Computed values

RPBE//rev-vdW-DF2 gives the reaction Cu(P(CH3)3)(Cp)* → Cu(Cp)* + P(CH3)3* on Al-terminated θ-CuAl2(001) precovered with 6.6 CH3 per nm² (periodic surface cell of 1.83 square nanometres) (remark: the surface itself rearranges; the layer rearranges into a higher form than its reference, and a lower one may exist; it binds differently on the clean surface) an energy of the transition state less that on the clean surface, both relative to the gas of 2.84 eV.

optB86b-vdW on r²SCAN geometries predicts that vacancy-mediated vanadium diffusion in ruthenium monoaluminide [Pm-3m] (begun from V on an Ru site and an Ru vacancy, lowest pair configuration with V relocated to an Al site) (remark: not checked against measurements; an upper bound; activation energies built on it missed their lab check) has a migration barrier (in all three dimensions) of 2.08 eV and a top of the highest hop in which the guest moves (above the lowest guest-vacancy pair) of 1.80 eV.

binary-encounter-Bethe (BEB) theory on G0W0 levels//ωB97X-D3(BJ) predicts that gaseous In(OMe)3 (name: trimethoxoindium) (remark: not checked against measurements) has an electron energy at the peak of the ionization cross section of 84 eV.

r²SCAN ΔSCF on r²SCAN+rVV10 geometries gives an N atom (in C6H16NSi; bonded to 2 C and Si, and to Al of the surface) of the adsorbed product of the step SiH3* → SiH2* + H* (earlier: SiH3(NiPr2) dissociates at its bond to NiPr2) on clean α-Al2O3(0001) surface (surface concentration Γ = 0.73 nm⁻²) (remark: its lab check passed, but had no case like this; the product may have lower forms) a core-level N 1s binding energy (from the vacuum level of the adsorbate-free surface, calibrated to one measured line) of 403.01 eV.

RPBE//rev-vdW-DF2 gives the reaction Si2H6* → 2 SiH3* on Ni/Si-terminated NiSi(111) precovered with 1.9 (Cp) per nm² (periodic surface cell of 1.54 square nanometres) (remark: only an estimate, as no saddle converged; the reactant is unbound in this method, so this means little) an activation barrier from the adsorbed reactant of 0.64 eV.

RPBE//r²SCAN+rVV10 predicts that the etch step *Ge + *OH + HCl(g) → *Ge-Cl + H2O(g) (HCl turning OH into H2O; once the site has reacted with 1 HCl) on pristine rutile GeO2(110) (lateral cell size: 1.07 nm²) (remark: not checked against measurements; a better way to the gas may need less; sensitive to the slab's thickness) has an overall barrier (largest rise from any state to a later one, desorption included) of 1.27 eV.

harmonic transition-state theory on RPBE//rev-vdW-DF2 predicts that the reaction Al(Me-amd)* → Al* + Me-amd* on Al-terminated NiAl(100) (Me-amd: N,N'-dimethylacetamidinate) has a log10 of the forward rate constant in s⁻¹ (200 °C) of 6.8, a log10 of the forward rate constant in s⁻¹ (300 °C) of 7.9, a log10 of the forward rate constant in s⁻¹ (400 °C) of 8.8 and a log10 of the backward rate constant in s⁻¹ (300 °C, per site at unit coverages) of 2.4.

PBEsol gives the band of the Si-O stretch of OH bonded to Si (3 modes per cell) at the reacting site before the step O-H* + SiMe3Cl → O-SiMe3* + HCl on a-SiO2 surface at a coverage of 4.1 OH/nm² (slab model with a cell area of 1.5 nm²) (remark: not checked against measurements; one small patch, and a learned potential made the glass; rough, from few k-points) an infrared intensity (per cell, summed over both in-plane directions) of 450 km/mol.